DFT results

Within PBE+U, Cr3Na2O8Sb (R-3m) is found to have a largest local magnetic moment (spin contribution) of 2.990 Bohr magnetons. CuNiSn2 (Pmma) was studied in LAK (remark: doubtful: it includes the strain energy of another functional's geometry), where its formation energy per atom equals 0.1 eV atom⁻¹. Within vdW-DF-C09, CuNi (Pm-3m) is found to have a magnetic moment of 0.1 Bohr magnetons per atom. Within DFT (PBE), MoNbW2 (Imm2) (shear strain of +3.6% between the [001] and [100] directions) is found to have a density of states within about 0.2 eV of the Fermi energy of 0.434 states/eV per atom, a ΔE vs. the undeformed cell of 7.039 meV/atom and a σ_shear of 3.752 GPa.